Computed values

triclinic Dy$_{2}$B$_{4}$O$_{9}$ (#2) by r2SCAN meta-GGA => electron Frohlich coupling 6.54, mean longitudinal polar phonon 70 meV
trigonal samarium oxysulfide (#164) by r2SCAN meta-GGA => mean phonon frequency (Sm) 142 cm-1, mean phonon frequency (O) 402 cm-1, mean phonon frequency (S) 236 cm-1
triclinic Na$_{2}$Se$_{2}$O$_{7}$ (#2) by r2SCAN meta-GGA => rms displacement at 298 K (Na, a) 0.160 Å, rms displacement at 298 K (Na, b) 0.136 Å, rms displacement at 298 K (Na, c) 0.142 Å, rms displacement at 298 K (Se, a) 0.111 Å, rms displacement at 298 K (Se, b) 0.110 Å, rms displacement at 298 K (Se, c) 0.103 Å
orthorhombic BaSi$_{6}$ON$_{8}$ (#44) by r2SCAN meta-GGA => rms displacement along one axis at 0 K (Ba) 0.042 Å, rms displacement along one axis at 0 K (Si) 0.038 Å, rms displacement along one axis at 0 K (O) 0.056 Å, rms displacement along one axis at 0 K (N) 0.051 Å